Task: estimate the vdW-DF3-opt1 result for Pb_Sn in trigonal TiSnTaSe6 (P3m1) (1 in 4).
Answer: density of states within about 0.4 eV of the Fermi energy 0.406 states/eV per atom

Q: What does DFT-HSE06 give for As substituting for Ge in CaMgGe (P4/nmm) (1 in 8) (remark: doubtful: it includes the strain energy of another functional's geometry)?
A: The ΔE_sub is -0.6 eV.

Q: What does r2SCAN+SOC give for Br_Se in triclinic Cd6SeTe5 (P1) (1 in 4) (remark: doubtful: it includes the strain energy of another functional's geometry)?
A: The ΔE_sub is 0.8 eV.

Q: What does DFT-r2SCAN give for In_Pd^0 (14-fold site) in rhombohedral CaPd4In2Sn (R-3m) (32-atom cell)?
A: The average outward relaxation of the first-neighbor shell around the defect is 0.041 Å and the maximum displacement of a host atom from its unrelaxed position is 0.178 Å.

Task: estimate the DFT-HSE06 result for nordenskiöldine (CaB2SnO6).
Answer: enthalpy of formation -2.5 eV per atom

Task: estimate the MGGAC result for the (100) surface plane of tetragonal BaScSi (P4/nmm) (4.8 Å film).
Answer: computed E_gap 0.0 eV

Q: What does DFT (LDA) give for the (110) surface of NbRu2Fe (P4/mmm) (6.6 Å film)?
A: The computed E_gap is 0.0 eV.

Q: What does TM give for Ge_Bi in rhombohedral Mg3Rh3Bi (R-3m) (1 in 4)?
A: The density of states within about 0.4 eV of the Fermi energy is 0.378 states/eV per atom.

Q: What does DFT-PBEsol give for Au_Ir in tetragonal IrCoPt (I4mm) (1 in 18)?
A: The ΔE_sub is 0.5 eV.

Task: estimate the PET-OMAD-S (machine-learned potential) result for Vac_Au^0 (next to 10 Au and 2 Pt) in cubic PtAu7 (Fm-3m) (32-atom cell, Au-rich).
Answer: E_f 0.7 eV

Task: estimate the PBEsol+DMFT result for Ni_Fe in tetragonal Cu3FeS4 (I-42m) (1 in 4).
Answer: max. long-lived d moment (PM state) 1.700 μB and largest instantaneous d-shell magnetic moment 2.365 μB

In experiments on undoped LaGaO3 (orthorhombic perovskite, Pnma), the band gap is 4.4 eV.
Q: What does DFT-HSE06 give for Eu_La in orthorhombic lanthanum gallate (Pnma) (1 in 8) (remark: doubtful)?
A: The computed largest E_g near the Fermi energy is 2.835 eV.

Task: estimate the HSEsol result for the (001) surface plane of MnP-type nickel monosilicide (Pnma) (8.3 Å film).
Answer: density of states within about 0.2 eV of the Fermi energy 0.302 states/eV per atom

Task: estimate the PET-MAD-S 1.6 (machine-learned potential) result for the (100) surface of K2HOBr (P21/m) (6.3 Å film).
Answer: surface energy 0.2 J/m2

Task: estimate the PET-MAD-S 1.6 (machine-learned potential) result for the (100) surface plane of tetragonal FrNa2AsS4 (I-42m) (10.8 Å film).
Answer: surface energy 0.3 J/m2

Experimentally, Ni2B (I4/mcm) has a density of 7.9 g/cm³ (298 K).
Q: What does DFT-r2SCAN give for Ni2B (Pnma)?
A: The cell length a is 5.204 Å, the unit-cell edge length b is 3.202 Å, the c-axis lattice parameter is 6.239 Å, the D_calc is 8.191 g cm⁻³, the average nearest-neighbour interatomic distance is 2.072 Å and the shortest interatomic distance is 2.023 Å.

Q: What does DFT-HSE06 give for Nb_Ta (site 2 of 2) in trigonal K2BaTa3O9 (P-3m1) (1 in 6) (remark: doubtful: it includes the strain energy of another functional's geometry)?
A: The ΔE_sub is 0.4 eV.

In experiments on NbS2 (phase not stated), the band gap is 0 eV (a metal, no gap).
Q: What does HSE06+D3(BJ) give for rhombohedral niobium disulfide (R-3m)?
A: The computed E_gap is 0.0 eV.

Q: What does HSEsol give for tetragonal Rh8Sn (I4/mmm)?
A: The computed E_gap is 0.0 eV.

Q: What does r2SCAN+SOC give for Zr5C3Sn2 (P-1)?
A: The density of states within about 0.4 eV of the Fermi energy is 0.288 states/eV per atom.

Task: estimate the DFT (LDA) result for the (001) surface of Ca3Cu4Ga4 (I-43m) (11.1 Å film).
Answer: density of states within about 0.2 eV of the Fermi energy 0.663 states/eV per atom

Q: What does DFT (LDA) give for the (100) surface plane of tetragonal ZrFe4Si2 (P42/mnm) (10.3 Å film) (remark: doubtful: it includes the strain energy of another functional's geometry)?
A: The surface energy is 3.3 J/m2.

Task: estimate the DFT-HSE06 result for a neutral S interstitial in SrCaY4S8 (R3m) (28-atom cell).
Answer: computed largest E_g near the Fermi energy 3.111 eV and computed gap between the highest occupied and lowest unoccupied levels 3.111 eV

Task: estimate the PET-MAD-S 1.6 (machine-learned potential) result for monoclinic La2PtGa (P21/m).
Answer: enthalpy of formation -0.9 eV per atom